Cu₂InAlO₄ (copper indium aluminum oxide) (P2/m) was studied in LDA, where its electron band mass equals 0.57 m_e.
Within TASK, aluminum monoxide (AlO) (Imm2) ((010) in-plane biaxial strain of -2%) (remark: doubtful) is found to have an electron band mass of 0.59 m_e.
Within MS2, zircon-type ytterbium arsenate (uniaxial strain ∥ [001]: +3%, transverse dimensions constant) is found to have an electron band mass of 0.40 m_e.
CsCaP (cesium calcium phosphide) (P4/nmm) was studied in PBEsol, where its electron band mass equals 0.52 m_e.